DFT results

amorphous mixed oxide of indium, gallium and zinc in the atomic proportions 3:1:1, O atom (bonded to 3 In and 1 Ga at 1.85 to 2.43 Å), defect-free, melt-quenched sample 1 / r²SCAN with semicore states (remark: such values missed their lab check; a learned potential made the glass) / ¹⁷O C_Q: 2.99 MHz